Q: What does r2SCAN meta-GGA give for an isolated Se impurity in Cu3Au-type MnNi3 (remark: it replaces Mn; with a chemical potential of -0.81 eV for the replaced atom)?
A: The heat of solution with respect to the pure elemental solute is 0.25 eV.

Q: What does r²SCAN with HSE06 band edges give for a Sb_Mg center in wurtzite-derived Mg2SbN3 (remark: further charges may be stable)?
A: The (3+/2+) defect level above the top of the valence band is 1.42 eV, the (3+/2+) defect level below the bottom of the conduction band is 1.28 eV, the (2+/1+) defect level above the top of the valence band is 1.63 eV, the (2+/1+) defect level below the bottom of the conduction band is 1.07 eV, the (1+/0) defect level above the top of the valence band is 2.66 eV and the (1+/0) defect level below the bottom of the conduction band is 0.04 eV.

Task: estimate the HSE06 hybrid DFT result for a v_O center in zircon-type LaVO4 (remark: further charges may be stable).
Answer: (1+/0) defect level above the top of the valence band 3.61 eV and (1+/0) defect level below the bottom of the conduction band 0.97 eV

Task: estimate the r²SCAN with HSE06 band edges result for Tl on S's site in Tl3BS3 (P21/m) (site 2e at 0.33 0.25 0.57, in the growth that favours it most) (remark: further charges may be stable).
Answer: E_form at the VBM (q = -3) 8.22 eV

Q: What does HSE06 hybrid DFT give for a Co_Au center in Au2 O10 Se3 (Cmc21, #36) (remark: further charges may be stable)?
A: The (0/1-) defect level above the top of the valence band is 1.97 eV and the (0/1-) defect level below the bottom of the conduction band is 0.70 eV.

Q: What does r2SCAN meta-GGA give for the (110) face of B1 AlN (outermost layer a half layer of AlN, subsurface AlN, from the bulk band edges)?
A: The ionization potential is 5.19 eV.
In the lab, AlN (P63mc) shows an ionisation energy of 9.5 eV (air-exposed epitaxial film, unchanged after sputter and anneal, synchrotron ARUPS).

Task: estimate the r2SCAN meta-GGA result for the (100) face of antiperovskite Co3CuN (outermost layer Co2N, subsurface CoCu and, on the other side, outermost layer CoCu, subsurface Co2N).
Answer: mean surface excess energy per unit area 2.02 J/m² and average isotropic surface stress (positive = tensile) 3.0 N/m

Task: estimate the r²SCAN+rVV10 result for the (10-14) face of Pr1 Te2 Tl1 (R-3m, #166) (outermost layer Te, subsurface TlPr, from the bulk band edges) (remark: 4f levels left out).
Answer: ionization potential 4.16 eV